Simulation summary

With DD-PBE0, we obtain for amorphous gallium zinc oxide (Ga:Zn = 2:1 in atomic ratio) with interstitial oxygen (at a site where it rests at charge 0 as a peroxide ion, with O bonded to Ga at 1.89 Å, Ga at 2.00 Å, Zn at 2.45 Å, and O bonded to Zn at 1.97 Å, Ga at 2.07 Å) (remark: a learned potential made the glass; not checked against measurements, and a related check on crystals missed; one site in one model) a trap depth E_c − E_t (2-/0) of 1.99 eV and a trap level E_t − E_v (2-/0) of 2.64 eV.
With r²SCAN+rVV10, we obtain for wurtzite GaN co-doped with Li (12.5% of cation sites) and P (12.5% of cation sites) (stress-free, one quasi-random Ga36Li6P6N48 cell) (remark: the same calculation in HSE06 missed its lab check) a calculated band gap (counting any defect levels) of 1.43 eV.
With harmonic transition-state theory on RPBE//rev-vdW-DF2, we obtain for the dissociation of BH2N(C(CH3)(NCH3))(CH3)* into Me-amd* and BH2* on Ru(10-15) (Me-amd: N,N'-dimethylacetamidinate) a lg(k_fwd/s⁻¹) at 200 °C of 9.6, a lg(k_fwd/s⁻¹) at 300 °C of 10.3, a lg(k_fwd/s⁻¹) at 400 °C of 10.9, a base-10 logarithm of the per-site reverse rate constant in s⁻¹ at 300 °C and unit coverages of 2.1 and a log₁₀ of the surface reaction probability per collision from the gas phase at 300 °C of 0.0.
Calculations on the gas-phase reaction CuCp(vtms) → CuCp + SiMe3(vinyl) (vtms: vinyltrimethylsilane) with ωB97M-V//PBE0-D3(BJ) (remark: this method missed its lab check; unsure, as CCSD(T) disagrees) yield a bond dissociation enthalpy at 298 K of 173.9 kJ mol⁻¹, a ΔG_r at 298 K and 1 bar of 123 kJ mol⁻¹, a ΔG_r at 500 K and 1 bar of 86 kJ mol⁻¹ and a ΔG_r at 700 K and 1 bar of 49 kJ mol⁻¹.
With rev-vdW-DF2, we obtain for cyclo[C(CHCH2)CHCHCHCHCH] adsorbed on Mo(321) a ΔZPVE on adsorption of -0.13 eV, a net atoms-in-molecules (AIM) charge of the adsorbate of -1.52 e, a ΔΦ upon adsorption (1 adsorbate per 1.11 nm²) of -0.53 eV and a highest harmonic vibrational frequency of the adsorbate of 3051 cm^-1.
With optB86b-vdW, we obtain for few-layer WS2 (5 layers, stacking order AbA-BcB-AbA-BaB-AcA) (sites lettered from the bottom, anions in capitals) (remark: not checked against measurements) a change in average atomic-site electrostatic potential from layer 1 to layer 2 (numbered from the bottom up) of -48.8 mV, a change in average atomic-site electrostatic potential from layer 2 to layer 3 (numbered from the bottom up) of 56.3 mV, a change in average atomic-site electrostatic potential from layer 3 to layer 4 (numbered from the bottom up) of -0.1 mV and a change in average atomic-site electrostatic potential from layer 4 to layer 5 (numbered from the bottom up) of -63.7 mV.
With ωB97X-D3(BJ), we obtain for gaseous GaMe(dmae)⁻ (singlet, anion of: (2-dimethylaminoethoxo)(methyl)gallium) a Ga partial atomic charge (Hirshfeld) of -0.14 e, a q_Hirshfeld(CH₃) of -0.39 e and a Hirshfeld charge on the 2-dimethylaminoethoxo ligand of -0.47 e.
With optB88-vdW//rev-vdW-DF2, we obtain for CHCHCHCCHO adsorbed on Cu(111) (remark: the same calculation in rev-vdW-DF2 missed its lab check) a reaction energy to form it from the gases CH4, H2O and H2 of 7.25 eV.